First-principles data

We ran DFT (r2SCAN) on the (11-20) surface plane of Sc2Au4ZnGa (R-3m, rhombohedral) (9.2 Å thick layer) and found that its average nearest-neighbor distance ⟨d_NN⟩ is 2.703 Å, its film thickness measured between the outermost atomic centers is 7.760 Å and its minimum nearest-neighbour distance is 2.620 Å.
We ran DFT (r2SCAN) on the (1 0 0) surface plane of BaNi3P2 (C2/m, monoclinic) (19.8 Å thick layer) and found that its average nearest-neighbor distance ⟨d_NN⟩ is 2.361 Å, its film thickness measured between the outermost atomic centers is 18.06 Å and its minimum nearest-neighbour distance is 2.145 Å.
When the (0 1 0) surface plane of ScAuSnS2Se (Cmcm, orthorhombic) (21.0 Å thick layer) is calculated with hybrid DFT (HSE06), the average nearest-neighbor distance ⟨d_NN⟩ is 2.502 Å, the film thickness measured between the outermost atomic centers is 19.65 Å and the minimum nearest-neighbour distance is 2.323 Å.
We ran DFT (r2SCAN) on the (1 0 0) surface plane of Au3In5Sb (Imm2, orthorhombic) (9.3 Å thick layer) and found that its average nearest-neighbor distance ⟨d_NN⟩ is 2.817 Å, its film thickness measured between the outermost atomic centers is 7.468 Å and its minimum nearest-neighbour distance is 2.768 Å.
We ran DFT-PBEsol on the (1 0 0) surface plane of Sr2ZnPAs (Cmc21, orthorhombic) (6.3 Å thick layer) and found that its average nearest-neighbor distance ⟨d_NN⟩ is 2.619 Å, its film thickness measured between the outermost atomic centers is 4.537 Å and its minimum nearest-neighbour distance is 2.286 Å.
When a (110)-oriented film of Hf3SiN (thickness: approx. 10 Å, indexing: ordered cell, substitution: Ti for outermost Hf) is calculated with DFT-PBEsol, the average nearest-neighbor distance ⟨d_NN⟩ is 2.218 Å, the distance between the outermost atomic planes is 8.245 Å and the shortest interatomic distance between a substituted site and the remainder of the film is 1.955 Å.
We ran DFT (r2SCAN) on the (11-20) surface plane of CuCoS2 (R-3m, rhombohedral) (5.0 Å thick layer) and found that its average nearest-neighbor distance ⟨d_NN⟩ is 2.142 Å, its film thickness measured between the outermost atomic centers is 3.313 Å and its minimum nearest-neighbour distance is 2.114 Å.
When the (0 0 1) surface plane of Hf6Fe5Co (Immm, orthorhombic) (13.2 Å thick layer) is calculated with DFT-PBEsol, the average nearest-neighbor distance ⟨d_NN⟩ is 2.618 Å, the film thickness measured between the outermost atomic centers is 11.04 Å and the minimum nearest-neighbour distance is 2.510 Å.
When the (11-20) surface plane of Co2Cu3Al2 (R3m, rhombohedral) (6.5 Å thick layer) is calculated with DFT (r2SCAN), the average nearest-neighbor distance ⟨d_NN⟩ is 2.432 Å, the film thickness measured between the outermost atomic centers is 5.675 Å and the minimum nearest-neighbour distance is 2.285 Å.
We ran DFT (r2SCAN) on the (1 0 0) surface plane of Pd7Ni5 (C2/m, monoclinic) (16.3 Å thick layer) and found that its average nearest-neighbor distance ⟨d_NN⟩ is 2.551 Å, its film thickness measured between the outermost atomic centers is 14.82 Å and its minimum nearest-neighbour distance is 2.511 Å.
When the (1 1 0) surface plane of Zr3PdZn2 (P4/mmm, tetragonal) (9.4 Å thick layer) is calculated with DFT (r2SCAN), the average nearest-neighbor distance ⟨d_NN⟩ is 2.804 Å, the film thickness measured between the outermost atomic centers is 7.177 Å and the minimum nearest-neighbour distance is 2.742 Å.
We ran hybrid DFT (HSE06) on the (0 1 0) surface plane of Sr2ZnNBi (P21/m, monoclinic) (4.2 Å thick layer) and found that its average nearest-neighbor distance ⟨d_NN⟩ is 2.327 Å, its film thickness measured between the outermost atomic centers is 3.034 Å and its minimum nearest-neighbour distance is 1.858 Å.
We ran hybrid DFT (HSE06) on the (010) surface of Rb3LuF6 (C2/m) (9.9 Å film) and found that its average nearest-neighbor distance ⟨d_NN⟩ is 2.310 Å, its film thickness measured between the outermost atomic centers is 9.137 Å and its minimum nearest-neighbour distance is 2.090 Å.
We ran DFT (r2SCAN) on the (0 0 1) surface plane of cobalt phosphoselenide (P213, cubic) (13.8 Å thick layer) and found that its average nearest-neighbor distance ⟨d_NN⟩ is 2.247 Å, its film thickness measured between the outermost atomic centers is 12.57 Å and its minimum nearest-neighbour distance is 2.136 Å.
We ran DFT (r2SCAN) on the (11-20) surface plane of HfWN (P3m1, trigonal) (7.8 Å thick layer) and found that its average nearest-neighbor distance ⟨d_NN⟩ is 2.093 Å, its film thickness measured between the outermost atomic centers is 6.311 Å and its minimum nearest-neighbour distance is 2.032 Å.
When a 2D sheet of AgBrCl (Cm, monoclinic) (layer count 1) is calculated with r2SCAN+D3(BJ), the average nearest-neighbor distance ⟨d_NN⟩ is 2.504 Å, the distance between the outermost atomic planes is 3.070 Å, the unit-cell edge length a is 3.561 Å and the lattice parameter b is 7.352 Å.
When the (0 0 1) surface plane of Li2Cu2TiS4 (I-42m, tetragonal) (5.6 Å thick layer) is calculated with DFT (r2SCAN), the average nearest-neighbor distance ⟨d_NN⟩ is 2.244 Å, the film thickness measured between the outermost atomic centers is 4.134 Å and the minimum nearest-neighbour distance is 2.209 Å.
When the (10-11) surface of Fe3SnGe (R-3m) (12.7 Å film) is calculated with DFT-PBEsol, the average nearest-neighbor distance ⟨d_NN⟩ is 2.462 Å, the film thickness measured between the outermost atomic centers is 11.70 Å and the minimum nearest-neighbour distance is 2.360 Å.
When the (0001) surface of CdO (P63/mmc) (9.5 Å film) is calculated with hybrid DFT (HSE06), the average nearest-neighbor distance ⟨d_NN⟩ is 2.227 Å, the film thickness measured between the outermost atomic centers is 7.137 Å and the minimum nearest-neighbour distance is 2.227 Å.
We ran DFT (r2SCAN) on the (1 0 1) surface plane of Mg4Pt5Al (P4/mmm, tetragonal) (8.6 Å thick layer) and found that its average nearest-neighbor distance ⟨d_NN⟩ is 2.617 Å, its film thickness measured between the outermost atomic centers is 8.552 Å and its minimum nearest-neighbour distance is 2.426 Å.
We ran DFT (r2SCAN) on the (110) surface of BaIn3Bi2 (C2/m) (10.6 Å film) and found that its average nearest-neighbor distance ⟨d_NN⟩ is 3.087 Å, its film thickness measured between the outermost atomic centers is 9.404 Å and its minimum nearest-neighbour distance is 2.860 Å.
We ran DFT (r2SCAN) on the (001) surface of Sr2P (Fd-3m) (6.2 Å film) and found that its average nearest-neighbor distance ⟨d_NN⟩ is 2.951 Å, its film thickness measured between the outermost atomic centers is 3.178 Å and its minimum nearest-neighbour distance is 2.928 Å.
We ran r2SCAN+D3(BJ) on a 2D sheet of ordered MoS1.4Se0.2Te0.4 (Cm, monoclinic) (thickness of 2 layers) and found that its average nearest-neighbor distance ⟨d_NN⟩ is 2.445 Å, its distance between the outermost atomic planes is 10.56 Å and its average interlayer spacing is 6.507 Å.
When the (0 0 1) surface plane of PdAu4Ag4 (I4/mmm, tetragonal) (8.0 Å thick layer) is calculated with DFT (r2SCAN), the average nearest-neighbor distance ⟨d_NN⟩ is 2.831 Å, the film thickness measured between the outermost atomic centers is 6.146 Å and the minimum nearest-neighbour distance is 2.775 Å.